CdO3SZn3 in Pm (+1.5% biaxial strain in the (001) plane) was studied in PET-OMat-S (machine-learned potential), where its lowest q = 0 optical phonon frequency ν_opt (minus sign if imaginary) equals 40.79 cm^-1.
Within PET-MAD-S 1.6 (machine-learned potential), Br6Cs2GeHg in P4/mmm is found to have a lowest q = 0 optical phonon frequency ν_opt (minus sign if imaginary) of -102.2 cm^-1.